Calculated properties

Task: estimate the PET-OMat-S (machine-learned potential) result for a neutral missing copper atom (v$_{\mathrm{Cu}}$) in BeCu$_2$Cl$_4$ in I$\bar{4}$2m, tetragonal (supercell size: 35 atoms, reference: pure elements).
Answer: E$_f$ -0.66 eV

Q: What does r2SCAN+rVV10 give for a sheet of PtSnNb2S8 in Pm (1 layer)?
A: The calculated bandgap energy is 0.00 eV.

Q: What does SG4 give for a neutral missing silicon atom (v$_{\mathrm{Si}}$) (next to 3 Co, 4 Hf, 1 Si and 1 Zr) in Hf$_2$ZrCo$_2$Si$_3$ in Cmcm, orthorhombic (supercell size: 48 atoms, reference: pure elements) (remark: doubtful: it includes the strain energy of another functional's geometry)?
A: The E$_f$ is 3.66 eV.

Q: What does DFT-r2SCAN give for hafnium on the lutetium site (Hf$_{\mathrm{Lu}}$) in LuPtAl in Pnma, orthorhombic (1 in every 8 substituted)?
A: The substitutional energy is 0.65 eV.